{"compound": "La2TiRh4Si3", "space_group": "C222", "system": "Ge substituting for Si (5-fold site), 1 in 9", "method": "r²SCAN+SOC", "density of states within about 0.4 eV of the Fermi energy [states/eV per atom]": 0.649}